Simulation summary

the gas-phase ion-pair formation e⁻ + SiH(OSiH3) → SiH⁺ + SiH3O⁻ + e⁻ by PBE0-D3(BJ)//ωB97X-D3(BJ) (remark: not checked against measurements) → thermochemical threshold E_th(0 K) 10.10 eV
amorphous Al2O3 with 7.2 OH per nm², reaction O-H* + AlMe2(OiPr) → O-AlMe2* + iPrOH (AlMe2(OiPr) = isopropoxodimethylaluminium) at a full inhibitor layer of acetylacetone (enol) (bound by Hacac + OH* → C5H7O2* + H2O; 3.6 per nm²), less one molecule per cell,, 1.11 nm² cell by optB88-vdW//r²SCAN+rVV10 (remark: not checked against measurements; one patch of a glass that a learned potential made; the slab has a lower form) → overall energy change of reaction from isolated reactants to isolated products -0.92 eV
amorphous Si3N4 with surface concentrations [F] = 4.3 nm⁻² and [NH] = 4.3 nm⁻², etch step (*N)SiF3 + COF2(g) → *N(COF) + SiF4(g) (COF2 breaking the last Si-N back bond; once the site has reacted with 2 HF), at the silicon atom originally bound to fluorine at 1.57, 1.58 and 1.58 Å and to nitrogen at 1.67 Å, with the 1.67 Å bond being cleaved, 1.16 nm² slab model by r²SCAN+rVV10 (remark: its edge-sharing tetrahedra may be unusually reactive; one patch of a glass that a learned potential made; one site of one small amorphous model; the surface is metastable, as it has a lower form) → final-state length of the newly formed N–C bond 1.36 Å
the reaction Ni(C2H4)Cl* → NiCl* + C2H4* on Al/Ni-terminated NiAl(110) by rev-vdW-DF2 (remark: this method puts whole depositions too far uphill) → ΔE_rxn (species adsorbed separately) 0.71 eV
CHNH* → HCN* + H* on the Al-terminated θ-CuAl2(001) surface by harmonic transition-state theory on optB88-vdW//rev-vdW-DF2 (remark: the same calculation in rev-vdW-DF2 missed its lab check on barriers; the surface itself rearranges) → 300 °C reverse rate constant per site at unit coverages, log10(k/s⁻¹) 3.1
aqueous reaction HF + H6F2O4Si4 (SMILES F[Si]1(F)O[SiH2]O[SiH2]O[SiH2]O1) → SiF3(OSiH2OSiH2OSiH2OH), 1 M undissociated species in pure water, implicit solvent only by ωB97M-V/SMD//B3LYP-D4 (remark: checked against only a few measurements; the continuum hydrates HF too weakly) → G(products) − G(reactants) at 25 °C 8.8 kJ/mol, electronic energy of reaction -31.6 kJ/mol
Ta in Im-3m, free-standing 0.44 nm diameter [110] nanowire, 4 atoms per repeat, 300 K, current along the wire by PBEsol on rescaled r²SCAN geometries (remark: not checked against measurements; run without spin, though it may be magnetic) → ballistic conductance at E − E_F = -0.2 eV 3.95 G₀, ballistic conductance at E − E_F = -0.1 eV 3.99 G₀, ballistic conductance at E − E_F = +0.1 eV 3.76 G₀, ballistic conductance at E − E_F = +0.2 eV 3.61 G₀
As1 Co1 Hf1 in Pnma, orthorhombic, crystal structure from r2SCAN, cell edges b, a, c in order of increasing length by DFT-HSE06 (remark: its Fermi surface is small, so slight doping could change this greatly) → specific Sharvin conductance, (111) plane 0.0366 ×10¹⁵ S/m²
gaseous FeCpCl(CO)2 by PBE0-D3(BJ) → μ 5.33 D, energy of the highest-lying occupied molecular orbital -6.69 eV, calculated E_LUMO − E_HOMO 5.14 eV, zero point energy 275.1 kJ/mol, standard molar entropy S°_m(298 K) 423 J/(mol K), harmonic wavenumber of the strongest infrared band 2132 cm⁻¹
a free-standing (001) film of 6 cation layers cut from non-polar orthorhombic (Pbcn) HfO2, indexed on a 4.9 × 5.7 × 5.2 Å cell, bare by r²SCAN+rVV10 (remark: not checked against measurements; the k-mesh can miss a band edge) → E_vac − E_CBM(bulk) averaged over both faces 2.30 eV
fcc Cu, vacancy-mediated zirconium diffusion on the copper sublattice, path: the lowest for long-range travel by DFT-r2SCAN (remark: the same calculation in PBEsol missed its lab check) → migration volume (positive if pressure raises the barrier) 2.6 Å³, biaxial strain sensitivity of the activation energy for migration, (111) plane, tension positive, signed minimum over orientations -50 meV/%, dE_m/dε for in-plane biaxial strain, (111) plane (ε > 0 in tension, max. over orientations) -19 meV/%, lowest (signed) strain coefficient of the migration energy among orientations, under uniaxial tension along [100] -63 meV/%, maximum strain derivative of the migration barrier over orientations, uniaxial stress along [100] (tensile strain positive) 50 meV/%
gas-phase dissociative ionization e⁻ + AlCl2(Me-amd) → AlCl(Me-amd)⁺ + Cl + 2 e⁻, Me-amd: N,N'-dimethylacetamidinato by ωB97M-V//ωB97X-D3(BJ) (remark: not checked against measurements) → thermochemical threshold E_th(0 K) 10.85 eV
zinc-blende BN, C_N center, most stable configuration of each charge state by DFT-HSE06 (remark: not checked against measurements) → change in defect formation energy at -1.5% volumetric strain under hydrostatic deformation, charge state 0 82 meV, change in defect formation energy at +1.5% volumetric strain under hydrostatic deformation, charge state 0 -82 meV, strain-induced change in formation energy of the defect in charge state 0, most favourable orientation, (001) biaxial strain of -2% 102 meV, strain-induced change in formation energy of the defect in charge state 0, most favourable orientation, (001) biaxial strain of +2% -208 meV, ΔE_form (-1% strain, uniaxial stress ∥ [110], q = 0, most stable orientation) 19 meV, ΔE_form (+1% strain, uniaxial stress ∥ [110], q = 0, most stable orientation) -54 meV
wurtzite GaN, Pt_Ga center, total magnetization (μB): 3 for q = 0, 2 for q = -1 by DD-r²SCAN (remark: such values missed their lab check) → vertical photoluminescence energy for electron capture at charge 0 0.52 eV, vertical photoionization energy for electron emission from charge state -1 1.73 eV, vertical emission energy for radiative hole capture at charge state -1 1.96 eV, vertical optical ionization energy, hole to the valence band, initial charge state 0 3.17 eV
initially bare Ag(100), after adsorbing 3.0 Br per nm², removal of one surface atom as AgBr(g), 1.33 nm² cell by rev-vdW-DF2//r²SCAN+rVV10 (remark: not checked against measurements; an upper bound) → minimum removal energy over the sites sampled, any ligands coming from the surface 3.29 eV
O-O bond scission in adsorbed O2 to give 2 O* on Ni(111) by RPBE//rev-vdW-DF2 (remark: not checked against measurements) → ΔE_rxn (species adsorbed separately) -3.09 eV
gaseous WO2I, name: iododioxotungsten by ωB97M-V//ωB97X-D3(BJ) → cation relaxation energy (E_relaxed − E_neutral geometry) -0.44 eV
Si(111) capped by a monolayer of H, one on each topmost Si, etch step (*Si)3SiH + MeOH(g) → (*Si)3Si(OCH3) + H2(g) (MeOH replacing H), A = 1.15 nm² per surface cell by transition-state theory on r²SCAN+rVV10 (remark: this method missed its lab check on barriers) → lg(r/s⁻¹) per free surface site at 25 °C, starting from the gas at a pressure of 1 Torr -18.9, lg(r/s⁻¹) per free surface site at 250 °C, starting from the gas at a pressure of 1 Torr -10.2, lg(r/s⁻¹) per free surface site at 600 °C, starting from the gas at a pressure of 1 Torr -5.3, log10(k/s⁻¹) from the adsorbed state at 25 °C -11.2, log10(k/s⁻¹) from the adsorbed state at 250 °C -1.6
a shorted capacitor of polar (Pca21) HfO2 (001) between Ti-ended TiN(111) electrodes, 6 cation planes thick, rock-salt TiN strained to fit the film, abrupt single-domain model, polarization counted from cubic fluorite by PBEsol on r²SCAN+rVV10 geometries (remark: the same calculation in r2SCAN+rVV10 missed its lab check; the film is so thin that its interfaces distort its middle; includes any change in the interface's bonding) → electron barrier with polarization pointing away from the electrode minus that with it pointing toward the electrode -0.09 eV
WC in P-6m2, free-standing 0.85 nm diameter [2-1-10] nanowire, 16 atoms per repeat, as W8C8, 300 K, current along the wire by RPBE on rescaled r²SCAN geometries (remark: not checked against measurements; functionals differ widely on its moments; its moments gain little, and may vanish with more k-points) → ballistic conductance G_b 5.04 G₀, ballistic electrical conductance divided by cross-section area 0.672 ×10¹⁵ S/m², ballistic G/A as a fraction of the bulk value 2.44, ratio of electrical conductivity to that of the bulk for a common constant relaxation time 2.78, percentage of ballistic conductance carried by majority-spin electrons 54 %
reaction Ti(CH3CH(CH3)OH)(CH3CH(CH3)O)2(NH2)* → Ti(CH3CH(CH3)O)2(NH2)* + CH3CH(CH3)OH* on N/Ti-terminated TiN(100) by RPBE//rev-vdW-DF2 → E_TS − E_IS, with the adsorbed reactant as initial state 0.36 eV
La-doped HfO2/SiO2 dielectric stack on the (001) surface of silicon, O atom (bonded to 1 Si at 1.62 Å, 1 Hf at 2.09 Å and 1 La at 2.65 Å; 0.2 Å into the amorphous HfO2 from the SiO2/HfO2 interface nearest the channel's upper face) in a stack by HSE06 ΔSCF (remark: atoms' shifts narrowly missed their lab check; one small model of the interface; includes this model's interface dipole) → shift in oxygen 1s binding energy from the average for atoms inside the amorphous SiO2 layer atop the channel -1.16 eV
zirconium–lanthanum neutral-atom pair in isolation, lowest state identified, atoms colliding head-on, vs. initial relative kinetic energy by scalar-relativistic PBE0 (remark: not checked against measurements) → r_min(E = 1 eV) 1.944 Å, r_min(E = 3 eV) 1.873 Å, r_min(E = 10 eV) 1.720 Å, r_min(E = 30 eV) 1.512 Å, r_min(E = 100 eV) 1.235 Å, r_min(E = 300 eV) 0.968 Å
free-standing Hf0.5Zr0.5O2 slab (parent phase: monoclinic P21/c, orientation: (100), cation layers: 6), alternating Hf and Zr planes, 1 HF adsorbed per 27 Å² cell on each surface by r²SCAN on r²SCAN+rVV10 geometries (remark: not checked against measurements) → surface formation energy (mean of both faces, relative to the crystal and free HF at 0 K) 0.46 J/m^2, relative energy ΔE taking the bulk m-phase (P21/c) and isolated HF at 0 K as zero 132.4 meV per cation, reaction energy per HF taken up by the bare film (negative if exothermic) -2.349 eV